When a neutral Tl vacancy in Tl3BO3 (P63/m) (28-atom cell, from the pure elements) is calculated with HSE (remark: doubtful: it includes the strain energy of another functional's geometry), the E_f is 1.64 eV.